{"formula": "Ru2Ni3Al5", "sg": "Cmmm", "case": "(100) face, 6.1 Å thick", "xc": "r²SCAN", "E_vac − E_F [eV]": 4.8}
{"formula": "TaWS2Se2", "case": "substitutional Sb on the Se site (next to 1 Ta and 2 W) in a sheet, 1-in-12 replacement", "xc": "r²SCAN", "lattice constant a [Å]": 3.331, "unit-cell parameter b [Å]": 5.763, "z_max − z_min of the atomic positions [Å]": 3.692, "mean dopant–neighbour distance over the 3 closest atoms [Å]": 2.829, "per-atom area change ΔA/A_0 [%]": -0.546}
{"formula": "Rh3Sn", "sg": "I4/mmm", "xc": "r2SCAN-L", "electronic density of states near the Fermi level (within about 0.4 eV) [states/eV per atom]": 1.087}
{"formula": "CaAgGa4", "sg": "C2/m", "case": "(110) face, 10.2 Å thick", "xc": "PET-OMAD-S (machine-learned potential)", "E_surf [J m⁻²]": 0.7}
{"formula": "Ba2ThCu2S5", "sg": "C2/m", "case": "(010) face, 4.1 Å thick", "xc": "PBEsol", "E_surf [J m⁻²]": 0.6}
{"formula": "La2Sc4As2S", "sg": "Cm", "xc": "r2SCAN+rVV10", "ΔE_f [eV/atom]": -1.2}
{"formula": "HfRuRhIn", "sg": "F-43m", "case": "neutral Rh-on-Hf antisite, 32-atom cell, from the pure elements", "xc": "TM", "remark": "doubtful: it includes the strain energy of another functional's geometry", "E_form [eV]": 3.1}
{"formula": "Au7CuAl2", "sg": "I4/mmm", "case": "neutral missing Al atom, simulation box of 30 atoms", "xc": "PBEsol", "electronic density of states near the Fermi level (within about 0.4 eV) [states/eV per atom]": 0.332}